DFT results

* MgCd5O6 [Cm]: MACE-MPA-0 (machine-learned potential) formation energy -1.40 eV per atom
* SrPbRu2O6 [#121]: SevenNet-l3i5 (machine-learned potential) formation energy -1.34 eV per atom
* Al2PCl [#166]: PET-OMat-S (machine-learned potential) formation energy -0.37 eV per atom
* CdZnSn2O6 [#146], R3 atomic arrangement with 23% mixed pairs: MACE-MPA-0+D3(BJ) (machine-learned potential) formation energy -1.63 eV per atom
* TiMo [Cmmm]: DFT-LDA formation energy -0.12 eV per atom
* In4Al2B2Sb3As5 [#5]: PET-OMAD-S+D3(BJ) (machine-learned potential) formation energy 0.07 eV per atom
* RbNaPb2F6 [P4/mmm]: revPBE+D3(BJ) (remark: doubtful: it includes the strain energy of another functional's geometry) formation energy -2.30 eV per atom
* Sb2S3 [#12]: PBE+D3 (remark: doubtful: it includes the strain energy of another functional's geometry) formation energy -0.29 eV per atom; vs observed: Sb2S3 (amorphous): formation enthalpy -147 kJ/mol (298 K)
* InGaAsP [#25]: DFT (PBEsol) (remark: doubtful: it includes the strain energy of another functional's geometry) formation energy -0.25 eV per atom
* LiSnO3 [P4mm]: DFT (PBE) formation energy -1.10 eV per atom
* NaAgCuF4 [#7]: MS2 (remark: doubtful: it includes the strain energy of another functional's geometry) formation energy -1.62 eV per atom
* CsTiOSe [#25]: DFT (PBEsol) formation energy -1.54 eV per atom